Simulation summary

Ti2WMoSi4 (space group Pmm2) by PBEsol => heat of formation -0.42 eV per atom
Pb3SSe2 (space group C2/m) by r2SCAN+rVV10 => heat of formation -0.69 eV per atom